Relaxed structures from a DFT study of a vacancy of F next to a vacancy of F in CaF2 (Fm-3m)

They can include metastable forms and reference structures, such as a clean host or a free molecule. Learned potentials proposed many of the starting structures, and made any amorphous part.

A periodic cell (Ca40F78, charge +1, net moment 1 μB), relaxed in HSE06:
118
Lattice="-5.4676 8.2014 8.2014 -8.2014 8.2014 -5.4676 -8.2014 -5.4676 8.2014" pbc="T T T"
F -6.832 6.835 -4.101
F -6.861 4.098 -1.375
F -4.117 4.1 -1.366
F -9.628 6.836 -1.374
F -6.859 6.836 -1.376
F -9.571 9.575 -1.369
Ca -2.763 2.738 0.029
Ca -10.963 5.472 0
Ca -5.487 5.451 -0.018
Ca -8.23 8.199 -0.023
Ca -10.912 10.965 0.008
F -6.87 6.818 1.339
F -6.856 1.386 1.361
F -4.118 1.364 1.382
F -1.371 1.374 1.373
F -12.305 4.102 1.381
F -9.59 4.1 1.357
F -6.845 4.098 1.365
F -4.114 4.093 1.378
F -12.299 6.844 1.382
F -9.585 6.829 1.359
F -12.265 9.584 1.394
F -9.55 9.574 1.373
F -12.291 12.304 1.367
Ca -2.733 0.025 2.727
Ca -5.471 2.728 2.729
Ca -8.224 5.437 2.725
Ca -13.669 5.474 2.723
Ca -13.669 16.387 2.739
Ca -10.937 2.745 2.753
Ca -10.905 8.203 2.755
Ca -13.649 10.951 2.75
F -4.211 -1.325 4.079
F -6.832 1.132 4.103
F -12.301 1.368 4.11
F -9.57 1.376 4.087
F -4.096 1.427 4.125
F -6.834 4.004 4.101
F -15.038 4.105 4.053
F -12.312 4.106 4.114
F -9.569 4.096 4.104
F -4.1 4.197 4.098
F -15.034 6.836 4.053
F -12.301 6.83 4.113
F -9.564 6.828 4.102
F -6.838 6.774 4.075
F -15.029 9.567 4.101
F -12.276 9.566 4.108
F -9.507 9.567 4.106
F -15.018 12.302 4.098
F -12.275 12.304 4.108
F -15.029 15.041 4.094
Ca -10.942 0.012 5.475
Ca -5.388 0.063 5.548
Ca -13.678 2.735 5.468
Ca -8.201 2.714 5.476
Ca -16.401 5.472 5.456
Ca -10.936 5.463 5.478
Ca -5.463 5.473 5.47
Ca -13.659 8.2 5.466
Ca -8.201 8.177 5.473
Ca -16.395 10.922 5.459
Ca -10.924 10.931 5.471
Ca -13.679 13.673 5.463
Ca -8.312 -2.736 5.579
F -6.857 -4.122 6.732
F -6.858 -1.339 6.73
F -12.308 1.367 6.833
F -9.562 1.359 6.832
F -6.81 1.39 6.846
F -15.035 4.105 6.821
F -9.563 4.085 6.825
F -6.82 4.108 6.822
F -17.768 6.839 6.829
F -15.025 6.829 6.819
F -9.562 6.827 6.827
F -6.816 6.837 6.817
F -17.767 9.558 6.847
F -15.036 9.567 6.824
F -12.303 9.568 6.834
F -9.573 9.563 6.84
F -17.876 12.287 6.815
F -15.092 12.311 6.83
F -9.606 -1.359 6.87
F -12.302 4.099 6.88
F -12.299 6.83 6.88
Ca -8.201 0.016 8.206
Ca -10.934 2.718 8.195
Ca -13.668 5.461 8.211
Ca -8.171 5.463 8.171
Ca -16.399 8.19 8.18
Ca -10.934 8.217 8.195
Ca -13.682 10.948 8.182
Ca -19.066 10.886 8.276
F -9.529 4.092 9.532
F -9.531 6.846 9.532
F -15.055 9.579 9.547
F -9.572 -1.351 9.576
F -12.326 1.344 9.556
F -9.573 1.374 9.569
F -15.037 4.091 9.552
F -17.747 6.834 9.576
F -15.031 6.833 9.553
F -20.481 9.549 9.573
F -17.749 9.557 9.589
F -12.277 4.073 9.672
F -12.278 6.855 9.668
Ca -10.823 5.471 10.822
Ca -10.934 0.02 10.926
Ca -13.748 2.67 10.853
Ca -16.373 5.463 10.934
Ca -13.738 8.25 10.859
Ca -19.122 8.188 10.953
F -12.303 1.603 12.299
F -14.924 4.058 12.323
F -17.713 6.825 12.305
F -14.929 6.849 12.32
F -15.072 4.089 15.071

A periodic cell (Ca40F78, charge -1, net moment 1 μB), relaxed in HSE06:
118
Lattice="-5.4676 8.2014 8.2014 -8.2014 8.2014 -5.4676 -8.2014 -5.4676 8.2014" pbc="T T T"
F -6.836 6.831 -4.098
Ca -8.204 5.467 -2.733
F -6.846 4.102 -1.365
F -4.129 4.101 -1.366
F -9.54 6.834 -1.368
F -6.823 6.834 -1.369
F -9.556 9.565 -1.362
Ca -2.731 2.733 0
Ca -10.942 5.47 -0.002
Ca -5.465 5.468 -0.002
Ca -8.194 8.201 -0.002
Ca -10.934 10.932 0
F -6.838 1.374 1.359
F -4.1 1.37 1.356
F -1.368 1.364 1.377
F -12.29 4.089 1.367
F -9.562 4.106 1.367
F -6.832 4.104 1.364
F -4.102 4.103 1.366
F -12.238 6.84 1.371
F -9.54 6.837 1.365
F -6.825 6.832 1.364
F -12.276 9.591 1.381
F -9.557 9.566 1.365
F -12.303 12.301 1.367
Ca -2.736 0.001 2.733
Ca -10.935 2.734 2.734
Ca -5.466 2.73 2.733
Ca -13.691 5.49 2.691
Ca -8.197 5.47 2.732
Ca -10.938 8.202 2.731
Ca -13.672 10.931 2.733
Ca -8.18 -0.022 2.776
F -4.037 -1.362 4.087
F -12.309 1.362 4.1
F -9.58 1.379 4.1
F -6.827 1.428 4.089
F -4.074 1.388 4.085
F -15.033 4.093 4.108
F -12.29 4.09 4.107
F -9.562 4.107 4.094
F -6.83 4.123 4.098
F -4.097 4.1 4.101
F -12.295 6.834 4.096
F -9.564 6.837 4.097
F -6.833 6.835 4.1
F -15.04 9.574 4.106
F -12.304 9.572 4.109
F -9.58 9.57 4.102
F -15.034 12.306 4.102
F -12.312 12.304 4.103
F -15.035 15.034 4.101
F -15.036 6.833 4.158
Ca -8.194 -2.725 5.468
Ca -10.928 -0.003 5.469
Ca -5.475 -0.009 5.467
Ca -13.663 2.74 5.461
Ca -8.197 2.727 5.467
Ca -16.397 5.469 5.464
Ca -10.94 5.468 5.457
Ca -5.468 5.468 5.467
Ca -13.674 8.198 5.46
Ca -8.203 8.205 5.467
Ca -16.409 10.932 5.461
Ca -10.943 10.935 5.469
F -6.842 -4.163 6.845
F -9.633 -1.371 6.848
F -12.302 1.37 6.835
F -9.576 1.379 6.838
F -6.827 1.427 6.843
F -15.029 4.099 6.833
F -12.3 4.102 6.835
F -9.571 4.108 6.826
F -6.836 4.123 6.835
F -17.767 6.832 6.841
F -12.302 6.835 6.81
F -9.571 6.837 6.828
F -6.838 6.835 6.833
F -17.767 9.561 6.842
F -15.038 9.567 6.834
F -12.309 9.57 6.835
F -9.581 9.571 6.829
F -17.761 12.29 6.83
F -15.036 12.299 6.833
F -15.036 6.834 6.859
Ca -8.203 -5.463 8.201
Ca -8.18 -0.022 8.162
Ca -10.929 2.737 8.207
Ca -13.664 5.472 8.209
Ca -8.208 5.469 8.202
Ca -16.398 8.201 8.211
Ca -10.941 8.2 8.204
Ca -19.141 10.942 8.201
Ca -13.675 10.929 8.207
F -12.303 6.836 9.511
F -9.573 -1.369 9.579
F -12.303 1.363 9.566
F -9.58 1.371 9.58
F -15.033 4.097 9.559
F -12.298 4.095 9.562
F -9.556 4.096 9.556
F -17.774 6.833 9.571
F -15.043 6.835 9.572
F -9.563 6.837 9.557
F -20.508 9.545 9.57
F -17.776 9.562 9.574
F -15.048 9.579 9.561
Ca -10.928 -0.001 10.934
Ca -13.666 2.738 10.936
Ca -16.4 5.467 10.938
Ca -19.141 8.199 10.936
Ca -10.956 5.49 10.974
F -12.3 1.345 12.3
F -12.31 4.041 12.293
F -15.062 4.078 12.288
F -17.798 6.832 12.303
F -15.099 6.829 12.297
F -15.063 4.079 15.051

A periodic cell (Ca40F78, charge +1, net moment 1 μB), relaxed in DD-r2SCAN (45.6% exact exchange):
118
Lattice="-5.4035 8.1053 8.1053 -8.1053 8.1053 -5.4035 -8.1053 -5.4035 8.1053" pbc="T T T"
F -6.753 6.754 -4.053
F -6.776 4.051 -1.359
F -9.509 6.756 -1.357
F -6.776 6.757 -1.358
F -9.46 9.465 -1.353
F -4.065 4.052 -1.349
Ca -2.73 2.706 0.03
Ca -10.834 5.408 -0.002
Ca -5.422 5.388 -0.017
Ca -8.133 8.104 -0.021
Ca -10.785 10.835 0.008
F -6.776 1.366 1.347
F -9.478 4.053 1.342
F -9.473 6.749 1.344
F -6.791 6.735 1.323
F -4.071 1.35 1.367
F -1.355 1.357 1.356
F -6.765 4.046 1.351
F -4.068 4.05 1.364
F -12.162 4.055 1.362
F -12.155 6.764 1.365
F -12.121 9.476 1.379
F -9.44 9.462 1.358
F -12.148 12.164 1.351
Ca -2.701 0.023 2.696
Ca -10.81 2.713 2.72
Ca -5.409 2.695 2.702
Ca -13.511 5.41 2.692
Ca -8.127 5.376 2.694
Ca -10.78 8.107 2.723
Ca -13.491 10.823 2.719
Ca -13.509 16.196 2.709
F -4.151 -1.313 4.032
F -9.457 1.358 4.04
F -14.862 4.057 4.014
F -6.759 6.707 4.028
F -14.859 6.757 4.014
F -14.856 14.864 4.048
F -6.752 1.14 4.055
F -12.157 1.353 4.063
F -4.049 1.398 4.078
F -9.457 4.045 4.058
F -6.754 3.976 4.054
F -12.168 4.059 4.063
F -4.053 4.129 4.051
F -9.452 6.746 4.055
F -12.158 6.75 4.061
F -14.854 9.456 4.053
F -12.137 9.454 4.061
F -9.403 9.455 4.059
F -14.847 12.159 4.051
F -12.136 12.16 4.061
Ca -10.815 0.012 5.412
Ca -13.518 2.704 5.405
Ca -8.103 2.683 5.41
Ca -16.209 5.409 5.395
Ca -10.809 5.398 5.413
Ca -5.399 5.41 5.404
Ca -13.5 8.103 5.402
Ca -8.106 8.083 5.41
Ca -16.203 10.795 5.396
Ca -10.798 10.803 5.407
Ca -13.518 13.513 5.4
Ca -8.213 -2.703 5.514
Ca -5.325 0.061 5.484
F -6.777 -4.073 6.666
F -6.777 -1.324 6.664
F -9.451 4.039 6.746
F -14.86 4.057 6.746
F -6.74 4.056 6.742
F -14.85 6.748 6.745
F -9.452 6.748 6.75
F -17.561 6.762 6.749
F -6.736 6.756 6.738
F -14.861 9.454 6.745
F -17.656 12.141 6.735
F -9.492 -1.341 6.791
F -9.45 1.344 6.752
F -12.164 1.351 6.755
F -6.73 1.369 6.765
F -12.159 4.051 6.793
F -12.155 6.75 6.793
F -17.561 9.449 6.768
F -12.159 9.456 6.755
F -9.46 9.452 6.76
F -14.909 12.167 6.75
Ca -8.106 0.015 8.113
Ca -10.806 2.687 8.098
Ca -13.507 5.398 8.115
Ca -8.077 5.399 8.076
Ca -16.208 8.094 8.087
Ca -10.807 8.12 8.099
Ca -13.522 10.82 8.087
Ca -18.843 10.759 8.18
F -12.182 1.333 9.446
F -14.863 4.043 9.442
F -9.421 4.043 9.42
F -14.856 6.753 9.445
F -9.421 6.767 9.421
F -14.881 9.47 9.434
F -9.462 -1.337 9.465
F -9.463 1.358 9.459
F -12.136 4.026 9.548
F -17.54 6.754 9.466
F -12.136 6.775 9.545
F -20.241 9.441 9.461
F -17.541 9.443 9.479
Ca -13.588 2.641 10.727
Ca -10.699 5.406 10.697
Ca -13.579 8.153 10.733
Ca -10.81 0.019 10.801
Ca -16.184 5.399 10.809
Ca -18.899 8.092 10.826
F -12.16 1.562 12.156
F -14.761 4.015 12.179
F -17.513 6.746 12.162
F -14.766 6.771 12.178
F -14.895 4.04 14.895

A periodic cell (Ca40F78), relaxed in DD-r2SCAN (45.6% exact exchange):
118
Lattice="-5.4035 8.1053 8.1053 -8.1053 8.1053 -5.4035 -8.1053 -5.4035 8.1053" pbc="T T T"
F -6.758 6.756 -4.058
F -6.765 4.045 -1.358
F -4.058 4.047 -1.356
F -9.461 6.75 -1.354
F -6.758 6.75 -1.363
F -9.458 9.455 -1.353
Ca -2.708 2.705 0.006
Ca -10.822 5.402 -0.002
Ca -5.408 5.389 -0.014
Ca -8.114 8.099 -0.008
Ca -10.808 10.81 -0.002
F -9.461 4.05 1.346
F -6.758 4.041 1.347
F -6.767 6.725 1.322
F -9.462 6.752 1.349
F -9.459 9.463 1.348
F -12.158 12.161 1.348
F -6.758 1.345 1.353
F -4.055 1.35 1.352
F -1.35 1.353 1.351
F -12.155 4.046 1.354
F -4.056 4.046 1.35
F -12.152 6.757 1.353
F -12.153 9.459 1.356
Ca -8.105 -0.009 2.71
Ca -2.701 0.002 2.699
Ca -10.806 2.699 2.704
Ca -5.407 2.7 2.702
Ca -13.5 5.41 2.71
Ca -8.114 5.396 2.695
Ca -10.792 8.107 2.704
Ca -13.504 10.811 2.702
F -4.05 -1.348 4.046
F -6.769 6.747 4.032
F -14.86 14.863 4.049
F -6.74 -1.343 4.074
F -12.161 1.352 4.052
F -9.456 1.351 4.055
F -6.754 1.351 4.056
F -4.051 1.353 4.054
F -14.859 4.055 4.053
F -12.157 4.054 4.055
F -9.458 4.051 4.052
F -6.755 4.053 4.05
F -4.053 4.053 4.051
F -14.857 6.759 4.065
F -12.153 6.759 4.056
F -9.459 6.751 4.059
F -14.85 9.464 4.06
F -12.134 9.456 4.053
F -9.392 9.455 4.052
F -14.86 12.158 4.054
F -12.158 12.157 4.053
Ca -10.813 0.006 5.407
Ca -5.395 0.008 5.41
Ca -13.512 2.702 5.401
Ca -8.102 2.704 5.403
Ca -16.207 5.403 5.406
Ca -10.808 5.401 5.406
Ca -5.404 5.412 5.395
Ca -13.504 8.106 5.408
Ca -8.097 8.083 5.424
Ca -16.221 10.811 5.408
Ca -10.797 10.803 5.399
Ca -13.514 13.508 5.4
Ca -8.105 -2.65 5.455
F -12.162 1.35 6.747
F -6.74 -4.031 6.762
F -9.467 -1.322 6.783
F -6.742 -1.321 6.784
F -9.453 1.358 6.755
F -6.751 1.363 6.759
F -14.86 4.05 6.755
F -12.159 4.051 6.755
F -9.454 4.054 6.754
F -6.751 4.058 6.753
F -9.457 6.748 6.76
F -17.559 6.754 6.755
F -14.856 6.753 6.76
F -12.158 6.751 6.758
F -6.754 6.752 6.758
F -9.46 9.448 6.755
F -17.557 9.456 6.763
F -14.86 9.457 6.754
F -12.158 9.457 6.753
F -17.626 12.159 6.755
F -14.884 12.158 6.755
Ca -8.105 -5.395 8.097
Ca -8.101 0.014 8.12
Ca -10.801 2.699 8.099
Ca -13.509 5.395 8.114
Ca -8.103 5.401 8.107
Ca -16.208 8.107 8.103
Ca -10.81 8.108 8.104
Ca -18.921 10.787 8.128
Ca -13.514 10.803 8.105
F -12.147 1.322 9.428
F -14.874 4.031 9.449
F -9.453 -1.35 9.464
F -9.451 1.356 9.462
F -12.144 4.033 9.451
F -9.452 4.061 9.456
F -17.562 6.76 9.45
F -14.86 6.758 9.454
F -12.158 6.757 9.453
F -9.455 6.761 9.451
F -20.264 9.453 9.459
F -17.561 9.451 9.463
F -14.86 9.453 9.459
Ca -10.801 -0.006 10.804
Ca -13.509 2.651 10.756
Ca -16.203 5.424 10.785
Ca -10.815 5.426 10.787
Ca -18.915 8.104 10.81
F -12.144 1.345 12.139
F -17.566 6.755 12.15
F -14.874 6.76 12.178
F -14.874 4.072 14.866

A periodic cell (Ca40F78, charge -1, net moment 1 μB), relaxed in DD-r2SCAN (45.6% exact exchange):
118
Lattice="-5.4035 8.1053 8.1053 -8.1053 8.1053 -5.4035 -8.1053 -5.4035 8.1053" pbc="T T T"
F -6.757 6.751 -4.049
Ca -8.108 5.403 -2.7
F -9.427 6.754 -1.352
F -6.744 6.754 -1.353
F -6.765 4.054 -1.348
F -4.082 4.053 -1.35
F -9.445 9.454 -1.346
Ca -0.002 0.002 0
Ca -8.11 2.695 0.007
Ca -2.701 2.701 0
Ca -10.812 5.406 -0.001
Ca -5.401 5.404 -0.001
Ca -8.098 8.105 -0.001
Ca -10.806 10.804 0
F -6.757 1.358 1.345
F -4.052 1.354 1.342
F -6.752 4.056 1.348
F -9.427 6.756 1.35
F -6.745 6.752 1.348
F -9.446 9.454 1.349
F -1.352 1.348 1.36
F -12.146 4.041 1.352
F -9.449 4.056 1.352
F -4.054 4.055 1.351
F -12.087 6.761 1.356
F -12.135 9.477 1.364
F -12.159 12.157 1.351
Ca -8.084 -0.022 2.744
Ca -2.703 0.001 2.702
Ca -10.807 2.702 2.702
Ca -5.402 2.699 2.702
Ca -13.531 5.426 2.66
Ca -8.101 5.406 2.701
Ca -10.809 8.107 2.7
Ca -13.513 10.805 2.702
F -3.982 -1.346 4.04
F -6.747 1.42 4.043
F -4.028 1.37 4.04
F -9.452 4.06 4.048
F -12.152 6.755 4.048
F -12.165 1.348 4.052
F -9.468 1.363 4.052
F -14.858 4.046 4.059
F -12.151 4.046 4.055
F -6.751 4.077 4.05
F -4.049 4.052 4.054
F -14.86 6.753 4.121
F -9.452 6.757 4.05
F -6.754 6.756 4.053
F -14.863 9.462 4.059
F -12.159 9.461 4.061
F -9.466 9.458 4.055
F -14.86 12.162 4.055
F -12.168 12.16 4.056
F -14.859 14.857 4.053
Ca -8.101 -2.696 5.404
Ca -10.802 -0.002 5.405
Ca -5.408 -0.006 5.403
Ca -13.505 2.708 5.397
Ca -8.102 2.697 5.404
Ca -16.205 5.405 5.402
Ca -10.813 5.405 5.393
Ca -5.404 5.404 5.404
Ca -13.514 8.102 5.398
Ca -8.106 8.109 5.404
Ca -16.217 10.804 5.399
Ca -10.815 10.808 5.405
F -9.46 4.061 6.748
F -12.158 6.755 6.729
F -9.459 6.757 6.748
F -6.762 -4.122 6.765
F -9.528 -1.355 6.767
F -12.16 1.355 6.756
F -9.465 1.364 6.759
F -6.747 1.419 6.763
F -14.854 4.05 6.754
F -12.156 4.054 6.753
F -6.757 4.077 6.757
F -17.559 6.752 6.761
F -14.86 6.754 6.781
F -6.758 6.756 6.754
F -17.558 9.448 6.761
F -14.862 9.455 6.756
F -12.164 9.459 6.756
F -9.468 9.458 6.75
F -17.552 12.145 6.75
F -14.858 12.154 6.754
Ca -8.084 -0.022 8.067
Ca -10.801 2.705 8.111
Ca -13.504 5.407 8.111
Ca -8.113 5.406 8.107
Ca -16.205 8.104 8.116
Ca -10.813 8.104 8.107
Ca -18.916 10.812 8.106
F -14.859 4.048 9.448
F -9.449 4.051 9.449
F -12.158 6.756 9.388
F -9.452 6.757 9.447
F -9.461 -1.354 9.466
F -12.158 1.347 9.454
F -9.463 1.353 9.464
F -12.155 4.047 9.451
F -17.566 6.752 9.459
F -14.866 6.754 9.462
F -20.267 9.432 9.459
F -17.566 9.449 9.462
F -14.867 9.463 9.454
Ca -10.799 -0.002 10.805
Ca -13.505 2.704 10.808
Ca -16.209 5.402 10.81
Ca -10.828 5.426 10.846
Ca -18.917 8.103 10.808
F -14.883 4.032 12.146
F -12.165 3.985 12.149
F -12.156 1.326 12.156
F -14.931 6.748 12.153
F -17.591 6.753 12.159
F -14.885 4.033 14.873

A periodic cell (Ca40F78, charge +1, net moment 1 μB), relaxed in r2SCAN:
118
Lattice="-5.4383 8.1575 8.1575 -8.1575 8.1575 -5.4383 -8.1575 -5.4383 8.1575" pbc="T T T"
F -6.797 6.798 -4.078
F -6.822 4.077 -1.368
F -4.093 4.078 -1.358
F -9.573 6.799 -1.366
F -6.821 6.8 -1.367
F -9.52 9.525 -1.362
Ca -2.748 2.723 0.03
Ca -10.905 5.443 -0.001
Ca -5.457 5.422 -0.017
Ca -8.186 8.156 -0.021
Ca -10.854 10.905 0.008
F -6.835 6.779 1.332
F -6.819 1.376 1.354
F -4.097 1.358 1.376
F -1.364 1.366 1.365
F -12.24 4.081 1.372
F -9.54 4.079 1.35
F -6.809 4.074 1.359
F -4.094 4.074 1.372
F -12.233 6.808 1.375
F -9.534 6.792 1.352
F -12.2 9.536 1.387
F -9.5 9.523 1.367
F -12.226 12.241 1.36
Ca -2.719 0.024 2.714
Ca -10.88 2.731 2.739
Ca -5.444 2.713 2.719
Ca -13.598 5.444 2.709
Ca -8.18 5.41 2.711
Ca -10.849 8.159 2.74
Ca -13.577 10.893 2.737
Ca -13.596 16.3 2.726
F -14.958 4.083 4.037
F -14.955 6.8 4.038
F -4.183 -1.322 4.059
F -6.796 1.149 4.081
F -12.236 1.362 4.089
F -9.519 1.368 4.067
F -4.074 1.41 4.103
F -6.798 3.999 4.08
F -12.247 4.085 4.09
F -9.518 4.073 4.084
F -4.078 4.159 4.078
F -6.803 6.747 4.054
F -12.236 6.793 4.088
F -9.514 6.79 4.081
F -14.949 9.517 4.08
F -12.213 9.515 4.086
F -9.461 9.516 4.085
F -14.942 12.237 4.077
F -12.213 12.238 4.088
F -14.951 14.96 4.074
Ca -10.884 0.013 5.446
Ca -13.605 2.721 5.44
Ca -8.156 2.701 5.445
Ca -16.313 5.443 5.429
Ca -10.879 5.433 5.449
Ca -5.433 5.445 5.439
Ca -8.158 8.134 5.444
Ca -13.587 8.155 5.437
Ca -16.308 10.864 5.431
Ca -10.867 10.873 5.442
Ca -13.606 13.6 5.435
Ca -8.266 -2.721 5.549
Ca -5.36 0.063 5.518
F -6.82 -4.098 6.704
F -6.82 -1.333 6.701
F -9.554 -1.349 6.835
F -12.243 1.36 6.797
F -9.511 1.353 6.796
F -6.775 1.38 6.81
F -14.955 4.083 6.789
F -12.237 4.077 6.84
F -9.512 4.064 6.789
F -6.783 4.083 6.786
F -17.673 6.804 6.793
F -14.945 6.792 6.787
F -12.234 6.793 6.839
F -9.513 6.792 6.792
F -6.78 6.8 6.782
F -17.673 9.509 6.811
F -14.956 9.515 6.789
F -12.238 9.517 6.798
F -9.521 9.512 6.803
F -17.774 12.22 6.779
F -15.007 12.245 6.794
Ca -8.129 5.434 8.128
Ca -16.312 8.146 8.139
Ca -13.609 10.89 8.139
Ca -8.158 0.016 8.165
Ca -10.876 2.704 8.151
Ca -13.594 5.432 8.168
Ca -10.877 8.173 8.151
Ca -18.965 10.827 8.231
F -9.523 -1.345 9.526
F -12.26 1.34 9.505
F -9.523 1.366 9.52
F -14.958 4.069 9.502
F -9.481 4.069 9.481
F -17.652 6.798 9.527
F -14.951 6.796 9.505
F -9.481 6.811 9.482
F -20.372 9.501 9.523
F -17.654 9.504 9.539
F -14.976 9.531 9.496
F -12.214 4.052 9.614
F -12.214 6.818 9.611
Ca -13.674 2.656 10.797
Ca -10.768 5.441 10.766
Ca -13.665 8.207 10.803
Ca -10.879 0.019 10.87
Ca -16.287 5.434 10.878
Ca -19.021 8.144 10.896
F -12.238 1.571 12.234
F -17.623 6.789 12.24
F -14.851 4.041 12.257
F -14.856 6.814 12.256
F -14.992 4.066 14.991

A periodic cell (Ca40F78), relaxed in r2SCAN:
118
Lattice="-5.4383 8.1575 8.1575 -8.1575 8.1575 -5.4383 -8.1575 -5.4383 8.1575" pbc="T T T"
F -6.802 6.8 -4.086
F -6.81 4.071 -1.367
F -4.086 4.073 -1.365
F -9.522 6.793 -1.363
F -6.801 6.794 -1.373
F -9.518 9.516 -1.363
Ca -2.726 2.723 0.006
Ca -10.893 5.437 -0.001
Ca -5.444 5.423 -0.015
Ca -8.167 8.15 -0.008
Ca -10.878 10.88 -0.002
F -6.813 6.766 1.328
F -6.802 1.353 1.362
F -4.082 1.359 1.361
F -1.359 1.362 1.355
F -12.233 4.073 1.364
F -9.522 4.076 1.355
F -6.801 4.065 1.356
F -4.083 4.071 1.359
F -12.229 6.801 1.363
F -9.524 6.795 1.357
F -12.231 9.52 1.365
F -9.52 9.523 1.355
F -12.237 12.241 1.356
Ca -2.718 0.003 2.716
Ca -10.875 2.716 2.722
Ca -5.442 2.717 2.719
Ca -13.586 5.446 2.727
Ca -8.167 5.43 2.712
Ca -10.861 8.159 2.721
Ca -13.591 10.881 2.719
F -6.783 -1.36 4.103
F -4.076 -1.355 4.073
F -12.239 1.361 4.079
F -9.516 1.355 4.081
F -6.797 1.357 4.082
F -4.078 1.364 4.08
F -14.955 4.082 4.076
F -12.235 4.08 4.083
F -9.518 4.075 4.078
F -6.799 4.081 4.076
F -4.08 4.083 4.077
F -14.952 6.802 4.092
F -12.231 6.803 4.082
F -9.52 6.794 4.085
F -6.813 6.799 4.055
F -14.943 9.525 4.087
F -12.208 9.517 4.079
F -9.444 9.516 4.078
F -14.956 12.236 4.08
F -12.236 12.235 4.079
F -14.955 14.959 4.075
Ca -10.883 0.006 5.442
Ca -5.429 0.008 5.446
Ca -13.599 2.719 5.436
Ca -8.154 2.721 5.438
Ca -16.311 5.438 5.44
Ca -10.878 5.436 5.442
Ca -5.439 5.45 5.43
Ca -13.591 8.158 5.443
Ca -16.326 10.881 5.443
Ca -10.866 10.872 5.434
Ca -13.601 13.596 5.434
Ca -8.157 -2.665 5.492
Ca -8.149 8.136 5.458
F -6.783 -4.055 6.797
F -9.53 -1.328 6.829
F -6.783 -1.327 6.83
F -12.24 1.359 6.79
F -9.513 1.368 6.799
F -6.795 1.373 6.802
F -14.956 4.076 6.801
F -12.237 4.077 6.802
F -9.514 4.079 6.797
F -6.794 4.086 6.796
F -17.672 6.797 6.798
F -14.951 6.796 6.805
F -12.237 6.794 6.802
F -9.519 6.791 6.804
F -6.798 6.796 6.8
F -17.67 9.517 6.806
F -14.956 9.518 6.798
F -12.236 9.517 6.797
F -9.522 9.509 6.798
F -17.748 12.237 6.799
F -14.984 12.236 6.798
Ca -8.152 0.015 8.173
Ca -10.87 2.716 8.152
Ca -13.596 5.43 8.169
Ca -8.155 5.436 8.159
Ca -16.313 8.159 8.155
Ca -10.879 8.16 8.156
Ca -19.043 10.857 8.18
Ca -13.601 10.872 8.157
F -9.513 -1.359 9.525
F -12.224 1.328 9.486
F -9.51 1.365 9.523
F -14.97 4.055 9.518
F -12.222 4.057 9.521
F -9.513 4.087 9.517
F -17.677 6.804 9.51
F -14.955 6.8 9.515
F -12.237 6.8 9.515
F -9.515 6.805 9.512
F -20.394 9.515 9.519
F -17.673 9.511 9.525
F -14.955 9.513 9.521
Ca -13.597 2.665 10.823
Ca -10.87 -0.005 10.873
Ca -16.306 5.458 10.855
Ca -10.886 5.46 10.857
Ca -13.596 8.146 10.886
Ca -19.037 8.156 10.879
F -12.222 1.364 12.215
F -17.679 6.798 12.229
F -14.97 6.794 12.258
F -14.97 4.101 14.952
Ca -13.596 2.728 16.304
